Computed values

- Ga₄SnSb₂Te (Fmm2): MACE-MPA-0+D3(BJ) (machine-learned potential) compression modulus 49 GPa